DFT results

According to HSE06, the (100) surface plane of β-tin tetraborate (SnO termination above B, from the bulk band edges) has an electron affinity of 0.82 eV.
At the r2SCAN level, tetrahedrite Cu12Sb4S13 shows a states at Fermi level with spin-orbit coupling of 0.62 per eV per atom.